1. NiAs-type TiSe (P63/mmc), -2% biaxial strain in the (11-20) plane: r²SCAN+rVV10 (remark: doubtful) average Fermi velocity 2.454 10⁵ m/s
2. L12 Pt₃Ag, +0.8% [001] uniaxial strain: HSE average Fermi velocity 5.505 10⁵ m/s, elastic strain energy 0.401 meV atom⁻¹, uniaxial stress σ (positive in tension) 0.961 GPa
3. ordered Mg₀.₅Zn₀.₅Pt (P4/mmm, #123): r²SCAN (remark: doubtful) average Fermi velocity 8.827 10⁵ m/s
4. Zr₂AuCu (P4/mmm, #123): GGA-PBEsol average Fermi velocity 2.590 10⁵ m/s, Voigt–Reuss–Hill shear modulus 19.24 GPa, E_VRH 55.20 GPa, stiffness matrix element C11 146.3 GPa, stiffness matrix element C12 137.2 GPa, stiffness matrix element C13 136.7 GPa
5. Zn₃Al (Cmmm, #65): optPBE-vdW average Fermi velocity 13.30 10⁵ m/s
6. Nb₂CuSn (P4/mmm, #123): DFT-LDA (remark: doubtful) average Fermi velocity 5.251 10⁵ m/s
7. HfPdGa (P-6m2): r²SCAN (remark: doubtful) average Fermi velocity 4.463 10⁵ m/s
8. ordered Ta₀.₅Nb₀.₅W (F-43m, #216): LAK (remark: doubtful) average Fermi velocity 6.177 10⁵ m/s
9. YZr₂Al (P4/mmm, #123): HSE (remark: doubtful) average Fermi velocity 2.821 10⁵ m/s
10. Zn₂PtAg (P4/mmm, #123): r²SCAN (remark: doubtful) average Fermi velocity 10.08 10⁵ m/s
11. MgZr (P-3m1): LAK (remark: doubtful) average Fermi velocity 3.468 10⁵ m/s
12. InBSb2 (Pmm2): GGA-PBEsol (remark: doubtful) average Fermi velocity 9.024 10⁵ m/s
13. TaWNbRu (F-43m, #216): r²SCAN (remark: doubtful) average Fermi velocity 3.248 10⁵ m/s
14. AuSn (P-6m2, #187), in the unit cell of AuAl: WC (remark: doubtful) average Fermi velocity 10.42 10⁵ m/s
15. CuLi (Pm-3m, #221): r²SCAN (remark: doubtful) average Fermi velocity 9.731 10⁵ m/s
16. YRhC₂ (Amm2, #38): LDA+SOC (remark: doubtful) average Fermi velocity 3.508 10⁵ m/s
17. BiSbAs₂ (R3m, #160), -1% [1-100] uniaxial strain: optPBE-vdW (remark: doubtful) average Fermi velocity 4.877 10⁵ m/s
18. Zr3In (Pmmm): optB86b-vdW (remark: doubtful) average Fermi velocity 2.633 10⁵ m/s
19. BaCa₂Mg (Fm-3m, #225): vdW-DF3-opt2 (remark: doubtful) average Fermi velocity 3.207 10⁵ m/s
20. TaZnSi₂ (P4/mmm, #123), in the unit cell of TaZnAl₂: GGA-PBEsol (remark: doubtful) average Fermi velocity 5.222 10⁵ m/s
21. Al3Sn (Pm-3m): r²SCAN (remark: doubtful) average Fermi velocity 11.13 10⁵ m/s
22. ordered Mg₀.₅Zn₀.₅Cu (P4/mmm, #123): TM (remark: doubtful) average Fermi velocity 11.58 10⁵ m/s
23. Ba₂AgCu (P4/mmm, #123): HSE (remark: doubtful) average Fermi velocity 4.742 10⁵ m/s
24. L12-ordered CoPd₃: WC (remark: doubtful) average Fermi velocity 2.197 10⁵ m/s